Calculated properties

We ran PBEsol on a 2D form of WMo4S4Se6 (remark: doubtful) and found that its ionization energy is 5.7 eV.

When the (010) face of MgTl2Cl4 [C2/m] (9.5 Å film) is calculated with vdW-DF-C09, the ionization energy is 6.4 eV.